| formula | space group | theory | mean interband ε2 from 800 to 2500 nm |
|---|---|---|---|
| Ti4AlSn | C2/m, No. 12 | r2SCAN | 32 |
| Hf3CoPd2Zn3 | P-62m, No. 189 | r2SCAN | 35 |
| ScAu6Zn6 | Immm, No. 71 | r2SCAN | 63 |
| Ta4PtC2 | Cmcm, No. 63 | r2SCAN | 49 |
| Zr2NbC2 | C2/m, No. 12 | r2SCAN | 30 |
| Sn6As2TeS3 | C2/m | r2SCAN+rVV10 | 24 |
| CaSc4Sb5 | Immm, No. 71 | r2SCAN+rVV10 | 16 |
| Ba2Nd2Co4O11 | P2/m | r2SCAN+U | 3.2 |
| NbTcSi | P-62m, No. 189 | r2SCAN | 30 |
| Ti3Sn | Pmmn | r2SCAN | 38 |
| Gd2CBr | P6_3/mmc, No. 194 | r2SCAN | 11 |
| Sc3AlO | P6_3/mmc, No. 194 | r2SCAN | 24 |